According to r2SCAN with HSE06's shift, melt-quenched amorphous Si₁₇.₂Y₁₃.₇Al₈.₂O₄₈.₈N₁₂.₂ (remark: a learned potential made the glass) has a computed Tauc band gap of 5.20 eV and a refractive index at a wavelength of 633 nm of 1.832.

According to r2SCAN with HSE06's shift, melt-quenched amorphous germanium-arsenic-sulfur (18 at.% Ge, 26 at.% As and 56 at.% S) (remark: a learned potential made the glass; this method failed a lab check: Tauc gap, between like materials) has a computed Tauc band gap of 2.08 eV.

According to r2SCAN with HSE06's shift, melt-quenched amorphous germanium-arsenic-antimony-selenium (15 at.% Ge, 5 at.% As, 30 at.% Sb and 50 at.% Se) (remark: a learned potential made the glass; this method failed a lab check: Tauc gap, between like materials) has a computed Tauc band gap of 1.05 eV.

According to r2SCAN with HSE06's shift, melt-quenched amorphous germanium-antimony-sulfur (28 at.% Ge, 22 at.% Sb and 50 at.% S) (remark: a learned potential made the glass; this method failed a lab check: Tauc gap, between like materials) has a computed Tauc band gap of 0.977 eV.

According to r2SCAN with HSE06's shift, amorphous Ge36In9Se55 (remark: a learned potential made the glass; this method failed a lab check: Tauc gap, between like materials) has a computed Tauc band gap of 0.913 eV.

According to r2SCAN with HSE06's shift, amorphous Ge28As6Se46Te20 (remark: a learned potential made the glass; this method failed a lab check: Tauc gap, between like materials) has a computed Tauc band gap of 1.03 eV.

According to r2SCAN with HSE06's shift, melt-quenched amorphous Zr₁₇.₅La₁₀.₅Hf₇O₆₄.₉ (remark: a learned potential made the glass) has a computed Tauc band gap of 5.15 eV and a refractive index at a wavelength of 633 nm of 2.138.

At the r2SCAN with HSE06's shift level, melt-quenched amorphous germanium-arsenic-antimony-selenium (16 at.% Ge, 5 at.% As, 20 at.% Sb and 59 at.% Se) (remark: a learned potential made the glass; this method failed a lab check: Tauc gap, between like materials) shows a computed Tauc band gap of 1.44 eV.

At the r2SCAN with HSE06's shift level, melt-quenched amorphous Nb₂₆.₅Bi₂.₉O₇₀.₆ (remark: a learned potential made the glass) shows a computed Tauc band gap of 4.22 eV.

According to r2SCAN with HSE06's shift, melt-quenched amorphous Si₂₅Al₇.₁Ca₃.₆O₆₄.₃ (remark: a learned potential made the glass) has a computed Tauc band gap of 7.10 eV and a refractive index at a wavelength of 633 nm of 1.517.

According to r2SCAN with HSE06's shift, amorphous Zr50Nb30La20 oxide (remark: a learned potential made the glass) has a computed Tauc band gap of 4.70 eV and a refractive index at a wavelength of 633 nm of 2.163.

According to r2SCAN with HSE06's shift, amorphous Hf83W17 oxide (remark: a learned potential made the glass) has a computed Tauc band gap of 4.23 eV and a refractive index at a wavelength of 633 nm of 2.054.

At the r2SCAN with HSE06's shift level, melt-quenched amorphous Ti₂₅.₅Bi₉.₄O₆₅.₁ (remark: a learned potential made the glass) shows a computed Tauc band gap of 3.71 eV and a refractive index at a wavelength of 633 nm of 2.436.

At the r2SCAN with HSE06's shift level, melt-quenched amorphous germanium-tellurium-sulfur (16 at.% Ge, 36 at.% Te and 48 at.% S) (remark: a learned potential made the glass; this method failed a lab check: Tauc gap, between like materials) shows a computed Tauc band gap of 0.988 eV.

At the r2SCAN with HSE06's shift level, amorphous Ge27In20Se53 (remark: a learned potential made the glass; this method failed a lab check: Tauc gap, between like materials) shows a computed Tauc band gap of 0.892 eV.

At the r2SCAN with HSE06's shift level, melt-quenched amorphous Si₃₂.₆Al₅.₄Sr₃.₃O₂₃.₅N₃₅.₃ (remark: a learned potential made the glass) shows a computed Tauc band gap of 4.99 eV and a refractive index at a wavelength of 633 nm of 1.839.

According to r2SCAN with HSE06's shift, amorphous Ge27As23Sb18Te32 (remark: a learned potential made the glass; this method failed a lab check: Tauc gap, between like materials) has a computed Tauc band gap of 0.416 eV.

According to r2SCAN with HSE06's shift, melt-quenched amorphous La₂₀.₅Zr₁₇.₅O₅₄.₆N₇.₄ (remark: a learned potential made the glass) has a computed Tauc band gap of 3.77 eV and a refractive index at a wavelength of 633 nm of 2.198.

According to r2SCAN with HSE06's shift, amorphous Ge43As22Sb5Se30 (remark: a learned potential made the glass; this method failed a lab check: Tauc gap, between like materials) has a computed Tauc band gap of 0.538 eV.

At the r2SCAN with HSE06's shift level, melt-quenched amorphous Si₁₉La₁₅.₂Zr₃.₈O₄₉.₇N₁₂.₄ (remark: a learned potential made the glass) shows a computed Tauc band gap of 4.24 eV and a refractive index at a wavelength of 633 nm of 1.934.

According to r2SCAN with HSE06's shift, melt-quenched amorphous Ta₁₆.₂Bi₉.₇Al₃.₉Nb₂.₆O₆₇.₅ (remark: a learned potential made the glass) has a computed Tauc band gap of 4.27 eV and a refractive index at a wavelength of 633 nm of 2.125.

At the r2SCAN with HSE06's shift level, melt-quenched amorphous germanium-arsenic-antimony-tellurium (28 at.% Ge, 22 at.% As, 5 at.% Sb and 45 at.% Te) (remark: a learned potential made the glass; this method failed a lab check: Tauc gap, between like materials) shows a computed Tauc band gap of 0.583 eV.

According to r2SCAN with HSE06's shift, amorphous Ta76Nb24 oxide (remark: a learned potential made the glass) has a computed Tauc band gap of 4.30 eV.

According to r2SCAN with HSE06's shift, melt-quenched amorphous tin-tellurium-selenium (15 at.% Sn, 78 at.% Te and 7 at.% Se) (remark: a learned potential made the glass; this method failed a lab check: Tauc gap, between like materials) has a computed Tauc band gap of 0.297 eV.